DFT results

With r2SCAN meta-GGA, we obtain for Lu3AgAu2Al3 in P-62m a density of 10.27 g/cm³, an energy above competing phases of 5 meV/atom, a cohesive energy of 4.42 eV/atom and a states at Fermi level of 0.51 per eV per atom.